Relaxed structures from a DFT study of SiH3SiH2SiH2 adsorbed on Si-terminated Mo3Si(110) precovered with 3.0 CO per nm²

They can include metastable forms and reference structures, such as a clean host or a free molecule. Learned potentials proposed many of the starting structures, and made any amorphous part.

A slab (C4H7Mo48O4Si27), relaxed in rev-vdW-DF2 with the first 32 atoms held:
90
Lattice="11.9807 0 0 -3.9936 11.2955 0 0 0 25" pbc="T T F"
Si 5.99 0 6
Si 9.984 1.412 6
Si 1.997 2.824 6
Si 5.99 4.236 6
Si -1.997 5.648 6
Si 1.997 7.06 6
Si 5.99 8.472 6
Si -1.997 9.884 6
Mo 0.499 0.706 6.865
Mo 3.494 0.706 6.865
Mo -0.499 3.53 6.865
Mo 8.486 3.53 6.865
Mo 4.493 6.354 6.865
Mo 7.488 6.354 6.865
Mo 0.499 9.178 6.865
Mo 3.494 9.178 6.865
Mo 7.987 0.706 7.729
Mo 5.99 2.118 7.729
Mo 3.994 3.53 7.729
Mo 1.997 4.942 7.729
Mo 0 6.354 7.729
Mo -1.997 7.766 7.729
Mo 7.987 9.178 7.729
Mo 5.99 10.589 7.729
Mo 1.498 2.118 8.594
Mo 10.483 2.118 8.594
Mo 6.489 4.942 8.594
Mo 9.485 4.942 8.594
Mo 2.496 7.766 8.594
Mo 5.491 7.766 8.594
Mo -1.498 10.589 8.594
Mo 1.498 10.589 8.594
Si 3.991 1.409 9.44
Si 7.987 2.825 9.431
Si 0.007 4.232 9.426
Si 3.985 5.631 9.435
Si 7.984 7.066 9.416
Si 0.001 8.473 9.434
Si 3.982 9.883 9.426
Si 7.979 11.28 9.421
Mo 9.413 0.635 10.312
Mo 6.538 0.782 10.322
Mo 5.439 3.441 10.319
Mo 1.453 6.272 10.326
Mo -1.405 6.424 10.308
Mo -2.553 9.104 10.319
Mo 6.501 9.281 10.315
Mo 2.556 3.59 10.37
Mo 1.991 0.677 11.129
Mo -0.026 2.085 11.09
Mo 9.997 3.533 11.136
Mo 8.015 4.966 11.117
Mo 5.981 6.368 11.138
Mo 3.982 7.762 11.15
Mo 1.989 9.172 11.154
Mo 0.004 10.589 11.163
Mo 8.397 7.652 12.027
Mo 0.384 4.816 12.143
Mo 7.606 2.264 12.242
Mo 3.619 5.069 12.234
Mo 4.375 10.447 12.242
Mo 4.417 2.049 12.293
Mo -0.413 7.887 12.291
Mo 7.589 10.708 12.268
Si 6.034 4.214 12.606
Si 6.024 0.092 12.675
Si 9.952 1.336 12.654
Si 1.965 2.734 12.694
Si -1.958 5.745 12.658
Si 1.956 6.984 12.681
Si 6.053 8.537 12.668
Si -2.023 9.829 12.679
H 3.519 5.199 14.039
H 4.623 1.993 14.109
H 0.247 4.901 14.107
C 7.608 2.228 14.258
C -0.51 7.74 14.305
C 4.402 10.416 14.264
C 7.636 10.588 14.287
Si 4.195 3.639 14.404
Si 0.741 3.452 14.541
H -0.485 2.674 14.9
H 5.452 3.998 15.158
O 7.613 2.229 15.416
O 4.405 10.384 15.42
O 7.67 10.561 15.444
O -0.542 7.661 15.46
Si 2.5 3.545 16.052
H 2.509 2.262 16.82
H 2.594 4.712 16.983

A slab (C4H7Mo48O4Si27), relaxed in rev-vdW-DF2 with the first 32 atoms held:
90
Lattice="11.9807 0 0 -3.9936 11.2955 0 0 0 25" pbc="T T F"
Si 5.99 0 6
Si 9.984 1.412 6
Si 1.997 2.824 6
Si 5.99 4.236 6
Si -1.997 5.648 6
Si 1.997 7.06 6
Si 5.99 8.472 6
Si -1.997 9.884 6
Mo 0.499 0.706 6.865
Mo 3.494 0.706 6.865
Mo -0.499 3.53 6.865
Mo 8.486 3.53 6.865
Mo 4.493 6.354 6.865
Mo 7.488 6.354 6.865
Mo 0.499 9.178 6.865
Mo 3.494 9.178 6.865
Mo 7.987 0.706 7.729
Mo 5.99 2.118 7.729
Mo 3.994 3.53 7.729
Mo 1.997 4.942 7.729
Mo 0 6.354 7.729
Mo -1.997 7.766 7.729
Mo 7.987 9.178 7.729
Mo 5.99 10.589 7.729
Mo 1.498 2.118 8.594
Mo 10.483 2.118 8.594
Mo 6.489 4.942 8.594
Mo 9.485 4.942 8.594
Mo 2.496 7.766 8.594
Mo 5.491 7.766 8.594
Mo -1.498 10.589 8.594
Mo 1.498 10.589 8.594
Si 0.005 0.007 9.427
Si 3.997 1.414 9.429
Si 7.975 2.82 9.415
Si 0.014 4.249 9.428
Si 3.992 5.657 9.432
Si 7.989 7.069 9.421
Si 0.013 8.47 9.425
Si 3.995 9.894 9.431
Mo 9.391 0.654 10.313
Mo 6.529 0.782 10.318
Mo 5.434 3.461 10.323
Mo 2.553 3.607 10.316
Mo -1.438 6.434 10.321
Mo -2.517 9.064 10.33
Mo 6.552 9.264 10.318
Mo 1.447 6.279 10.38
Mo 2.003 0.715 11.128
Mo 9.982 3.514 11.113
Mo 7.974 4.942 11.116
Mo 4.029 7.792 11.13
Mo 1.999 9.185 11.141
Mo 0.002 10.578 11.145
Mo 0.002 2.126 11.153
Mo 6.009 6.374 11.151
Mo 7.59 10.718 12.039
Mo 4.39 1.967 12.243
Mo 7.589 2.268 12.239
Mo 3.616 5.075 12.238
Mo -0.47 7.863 12.243
Mo 0.376 4.818 12.259
Mo 8.432 7.66 12.266
Mo 4.424 10.456 12.272
Si 9.946 5.603 12.618
Si 6.05 0.061 12.665
Si 9.95 1.331 12.666
Si 2.048 2.912 12.668
Si 5.959 4.178 12.662
Si 2.082 7.095 12.701
Si 6.061 8.533 12.686
Si -2.038 9.889 12.671
H 0.491 4.872 14.087
H 8.331 7.852 14.067
Si 0.387 6.551 14.211
C 4.41 1.947 14.266
C 7.633 2.265 14.26
C 3.607 5.025 14.255
C 4.577 10.469 14.291
Si -1.989 7.661 14.405
O 4.407 1.919 15.422
O 7.669 2.288 15.416
O 3.603 5.026 15.413
H -2.006 8.829 15.364
O 4.632 10.462 15.446
H 10.291 4.521 15.584
H 0.713 6.552 15.67
H 8.146 5.616 15.915
Si 9.628 5.818 15.917
H -1.9 6.257 17.272

A slab (C4H7Mo48O4Si27), relaxed in rev-vdW-DF2 with the first 32 atoms held:
90
Lattice="11.9807 0 0 -3.9936 11.2955 0 0 0 25" pbc="T T F"
Si 5.99 0 6
Si 9.984 1.412 6
Si 1.997 2.824 6
Si 5.99 4.236 6
Si -1.997 5.648 6
Si 1.997 7.06 6
Si 5.99 8.472 6
Si -1.997 9.884 6
Mo 0.499 0.706 6.865
Mo 3.494 0.706 6.865
Mo -0.499 3.53 6.865
Mo 8.486 3.53 6.865
Mo 4.493 6.354 6.865
Mo 7.488 6.354 6.865
Mo 0.499 9.178 6.865
Mo 3.494 9.178 6.865
Mo 7.987 0.706 7.729
Mo 5.99 2.118 7.729
Mo 3.994 3.53 7.729
Mo 1.997 4.942 7.729
Mo 0 6.354 7.729
Mo -1.997 7.766 7.729
Mo 7.987 9.178 7.729
Mo 5.99 10.589 7.729
Mo 1.498 2.118 8.594
Mo 10.483 2.118 8.594
Mo 6.489 4.942 8.594
Mo 9.485 4.942 8.594
Mo 2.496 7.766 8.594
Mo 5.491 7.766 8.594
Mo -1.498 10.589 8.594
Mo 1.498 10.589 8.594
Si 11.977 0.001 9.423
Si 7.998 2.832 9.434
Si 0.002 4.244 9.427
Si 3.999 5.649 9.424
Si 7.993 7.068 9.437
Si -0.003 8.479 9.437
Si 4.001 9.883 9.428
Si 3.986 1.4 9.453
Mo 9.442 0.63 10.329
Mo 6.554 0.799 10.28
Mo 5.455 3.467 10.296
Mo 2.553 3.609 10.309
Mo 1.475 6.259 10.316
Mo -1.439 6.424 10.322
Mo -2.58 9.129 10.331
Mo 6.54 9.255 10.319
Mo 1.961 0.728 11.129
Mo -0.01 2.139 11.129
Mo 4.005 7.76 11.148
Mo 2 9.155 11.132
Mo 9.973 3.53 11.155
Mo 7.984 4.938 11.162
Mo 5.995 6.346 11.154
Mo -0.038 10.571 11.202
Mo -0.405 7.851 12.034
Mo 4.367 2.008 12.16
Mo 3.611 5.072 12.242
Mo 4.411 10.46 12.205
Mo 7.565 2.175 12.298
Mo 0.4 4.824 12.271
Mo 8.395 7.617 12.282
Mo 7.582 10.742 12.257
Si 6.033 0.044 12.534
Si 9.973 1.381 12.677
Si 2.03 2.919 12.659
Si 5.959 4.131 12.675
Si -1.967 5.685 12.679
Si 1.943 6.991 12.675
Si 6.045 8.544 12.668
Si -2.062 9.774 12.707
Si 3.777 0.181 13.83
H 4.334 1.886 13.961
H 4.454 10.339 14.028
H 7.326 2.19 14.11
C 0.383 4.946 14.292
C 3.63 4.996 14.264
C 8.491 7.604 14.305
C 7.552 10.713 14.276
Si 7.716 0.539 14.396
H 2.57 0.36 14.718
Si 1.638 10.997 15.318
O 0.368 4.984 15.448
O 3.647 4.966 15.42
O 7.542 10.708 15.433
H 8.721 0.788 15.484
O 8.52 7.586 15.46
H 1.858 9.555 15.65
H 5.285 0.468 16.564

A slab (C4H7Mo48O4Si27), relaxed in rev-vdW-DF2 with the first 32 atoms held:
90
Lattice="11.9807 0 0 -3.9936 11.2955 0 0 0 25" pbc="T T F"
Si 5.99 0 6
Si 9.984 1.412 6
Si 1.997 2.824 6
Si 5.99 4.236 6
Si -1.997 5.648 6
Si 1.997 7.06 6
Si 5.99 8.472 6
Si -1.997 9.884 6
Mo 0.499 0.706 6.865
Mo 3.494 0.706 6.865
Mo -0.499 3.53 6.865
Mo 8.486 3.53 6.865
Mo 4.493 6.354 6.865
Mo 7.488 6.354 6.865
Mo 0.499 9.178 6.865
Mo 3.494 9.178 6.865
Mo 7.987 0.706 7.729
Mo 5.99 2.118 7.729
Mo 3.994 3.53 7.729
Mo 1.997 4.942 7.729
Mo 0 6.354 7.729
Mo -1.997 7.766 7.729
Mo 7.987 9.178 7.729
Mo 5.99 10.589 7.729
Mo 1.498 2.118 8.594
Mo 10.483 2.118 8.594
Mo 6.489 4.942 8.594
Mo 9.485 4.942 8.594
Mo 2.496 7.766 8.594
Mo 5.491 7.766 8.594
Mo -1.498 10.589 8.594
Mo 1.498 10.589 8.594
Si 3.993 1.407 9.44
Si 7.989 2.824 9.43
Si 0.003 4.241 9.436
Si 3.994 5.63 9.424
Si 7.986 7.074 9.423
Si 0.004 8.48 9.431
Si 3.987 9.88 9.435
Si 7.978 11.289 9.416
Mo 9.419 0.631 10.313
Mo 6.541 0.779 10.324
Mo 5.441 3.437 10.321
Mo 1.476 6.244 10.319
Mo -1.446 6.45 10.315
Mo -2.59 9.129 10.312
Mo 6.526 9.254 10.322
Mo 2.562 3.588 10.366
Mo 1.994 0.69 11.128
Mo -0.022 2.105 11.085
Mo 9.995 3.543 11.138
Mo 8.013 4.97 11.118
Mo 5.987 6.36 11.143
Mo 3.985 7.75 11.148
Mo 1.996 9.165 11.151
Mo 0 10.591 11.163
Mo -0.413 7.875 12.053
Mo 0.387 4.858 12.183
Mo 3.632 5.064 12.229
Mo 7.589 10.746 12.233
Mo 4.415 2.038 12.284
Mo 7.603 2.259 12.252
Mo 8.393 7.642 12.27
Mo 4.386 10.443 12.252
Si 9.949 1.355 12.649
Si 6.043 4.212 12.611
Si 6.03 0.086 12.672
Si 1.965 2.75 12.689
Si -1.962 5.718 12.674
Si 1.942 6.98 12.687
Si 6.034 8.534 12.664
Si -2.035 9.794 12.667
H 3.536 5.212 14.032
H 4.618 1.998 14.104
H 0.302 4.955 14.15
C 7.586 2.213 14.266
C 8.511 7.668 14.289
C 4.419 10.433 14.273
C 7.611 10.761 14.253
Si 4.198 3.644 14.397
Si 0.745 3.478 14.545
H -0.492 2.716 14.902
H 5.459 3.993 15.152
O 7.58 2.206 15.424
O 8.553 7.667 15.445
O 4.423 10.412 15.429
O 7.64 10.797 15.41
Si 2.512 3.532 16.05
H 2.522 2.238 16.8
H 2.61 4.685 16.997

A slab (C4H7Mo48O4Si27), relaxed in rev-vdW-DF2 with the first 32 atoms held:
90
Lattice="11.9807 0 0 -3.9936 11.2955 0 0 0 25" pbc="T T F"
Si 5.99 0 6
Si 9.984 1.412 6
Si 1.997 2.824 6
Si 5.99 4.236 6
Si -1.997 5.648 6
Si 1.997 7.06 6
Si 5.99 8.472 6
Si -1.997 9.884 6
Mo 0.499 0.706 6.865
Mo 3.494 0.706 6.865
Mo -0.499 3.53 6.865
Mo 8.486 3.53 6.865
Mo 4.493 6.354 6.865
Mo 7.488 6.354 6.865
Mo 0.499 9.178 6.865
Mo 3.494 9.178 6.865
Mo 7.987 0.706 7.729
Mo 5.99 2.118 7.729
Mo 3.994 3.53 7.729
Mo 1.997 4.942 7.729
Mo 0 6.354 7.729
Mo -1.997 7.766 7.729
Mo 7.987 9.178 7.729
Mo 5.99 10.589 7.729
Mo 1.498 2.118 8.594
Mo 10.483 2.118 8.594
Mo 6.489 4.942 8.594
Mo 9.485 4.942 8.594
Mo 2.496 7.766 8.594
Mo 5.491 7.766 8.594
Mo -1.498 10.589 8.594
Mo 1.498 10.589 8.594
Si 7.995 2.831 9.432
Si 0.004 4.236 9.419
Si 3.992 5.652 9.434
Si 7.988 7.057 9.426
Si -0.004 8.475 9.448
Si 3.995 9.885 9.42
Si 7.982 11.289 9.427
Si 3.984 1.397 9.457
Mo 9.436 0.633 10.329
Mo 6.551 0.802 10.28
Mo 5.451 3.472 10.293
Mo 2.55 3.612 10.31
Mo 1.452 6.287 10.322
Mo -1.405 6.396 10.313
Mo -2.546 9.101 10.341
Mo 6.516 9.284 10.314
Mo 1.957 0.715 11.129
Mo -0.013 2.12 11.122
Mo 5.988 6.354 11.147
Mo 4.001 7.77 11.148
Mo 1.993 9.159 11.14
Mo 9.97 3.518 11.15
Mo 7.987 4.932 11.159
Mo -0.038 10.568 11.218
Mo 8.386 7.625 12.033
Mo 4.376 2.018 12.157
Mo 0.396 4.782 12.223
Mo 4.401 10.463 12.199
Mo 7.572 2.187 12.286
Mo 3.599 5.079 12.254
Mo -0.431 7.84 12.282
Mo 7.578 10.712 12.285
Si 6.034 0.052 12.538
Si 9.979 1.368 12.679
Si 2.034 2.898 12.652
Si 5.951 4.138 12.672
Si -1.969 5.711 12.67
Si 1.949 6.994 12.677
Si 6.056 8.543 12.672
Si -2.056 9.796 12.726
Si 3.792 0.196 13.819
H 4.355 1.901 13.957
H 4.444 10.326 14.021
H 7.336 2.185 14.102
C 0.362 4.724 14.247
C 3.601 4.99 14.275
C -0.594 7.772 14.296
C 7.515 10.589 14.303
Si 7.73 0.54 14.389
H 2.586 0.359 14.715
Si 1.652 11.011 15.315
O 0.327 4.665 15.401
O 3.609 4.953 15.431
H 8.748 0.788 15.466
O -0.662 7.743 15.452
O 7.485 10.543 15.459
H 1.877 9.57 15.649
H 5.294 0.486 16.556

A slab (C4Mo48O4Si24), relaxed in rev-vdW-DF2 with the first 32 atoms held:
80
Lattice="11.9807 0 0 -3.9936 11.2955 0 0 0 25" pbc="T T F"
Si 5.99 0 6
Si 9.984 1.412 6
Si 1.997 2.824 6
Si 5.99 4.236 6
Si -1.997 5.648 6
Si 1.997 7.06 6
Si 5.99 8.472 6
Si -1.997 9.884 6
Mo 0.499 0.706 6.865
Mo 3.494 0.706 6.865
Mo -0.499 3.53 6.865
Mo 8.486 3.53 6.865
Mo 4.493 6.354 6.865
Mo 7.488 6.354 6.865
Mo 0.499 9.178 6.865
Mo 3.494 9.178 6.865
Mo 7.987 0.706 7.729
Mo 5.99 2.118 7.729
Mo 3.994 3.53 7.729
Mo 1.997 4.942 7.729
Mo 0 6.354 7.729
Mo -1.997 7.766 7.729
Mo 7.987 9.178 7.729
Mo 5.99 10.589 7.729
Mo 1.498 2.118 8.594
Mo 10.483 2.118 8.594
Mo 6.489 4.942 8.594
Mo 9.485 4.942 8.594
Mo 2.496 7.766 8.594
Mo 5.491 7.766 8.594
Mo -1.498 10.589 8.594
Mo 1.498 10.589 8.594
Si -0.004 0.013 9.428
Si 3.995 1.403 9.439
Si 7.985 2.833 9.439
Si 0.003 4.222 9.428
Si 4.003 5.643 9.437
Si 7.975 7.057 9.425
Si 0.012 8.474 9.425
Si 3.984 9.888 9.437
Mo 9.388 0.657 10.313
Mo 6.529 0.782 10.32
Mo 5.45 3.455 10.321
Mo 2.592 3.579 10.312
Mo 1.47 6.245 10.316
Mo -1.433 6.446 10.312
Mo -2.562 9.086 10.312
Mo 6.516 9.287 10.317
Mo 1.987 0.684 11.149
Mo 9.993 3.551 11.149
Mo 3.993 7.766 11.148
Mo -0.001 2.118 11.157
Mo 8.004 4.972 11.152
Mo 5.999 6.374 11.161
Mo 1.986 9.157 11.159
Mo -0.018 10.559 11.151
Mo 0.437 4.848 12.068
Mo 8.441 7.716 12.115
Mo -0.456 7.815 12.116
Mo 7.547 10.684 12.069
Mo 4.394 1.969 12.237
Mo 7.584 2.268 12.237
Mo 3.589 5.073 12.266
Mo 4.392 10.459 12.265
Si 6.029 0.055 12.661
Si 9.938 1.331 12.662
Si 2.039 2.905 12.66
Si 5.947 4.182 12.663
Si -1.95 5.718 12.687
Si 1.943 7 12.683
Si 6.041 8.533 12.685
Si -2.046 9.814 12.687
C 4.373 1.969 14.261
C 7.596 2.275 14.26
C 3.464 5.085 14.287
C 4.48 10.45 14.288
O 4.351 1.957 15.416
O 7.612 2.291 15.416
O 3.415 5.101 15.442
O 4.504 10.434 15.444
